Calculated properties

With r2SCAN + T-matrix and Boltzmann transport, we obtain for Zr on the C site in β-carborundum (defect charge +2, off-center Zr resembling an interstitial next to a vacancy, scattering by free carriers excluded, 1e20 defects per cm³) (remark: this method missed its lab check on dopants that give free carriers; the defect's scattering is probably a little low) a mean defect scattering rate of 2 THz phonons of 1.3 ns⁻¹, a mean defect scattering rate of 3 THz phonons of 9.8 ns⁻¹, a mean defect scattering rate of 4 THz phonons of 68 ns⁻¹, a mean defect scattering rate of 6 THz phonons of 440 ns⁻¹, a mean defect scattering rate of 8 THz phonons of 240 ns⁻¹ and a mean defect scattering rate of 12 THz phonons of 200 ns⁻¹.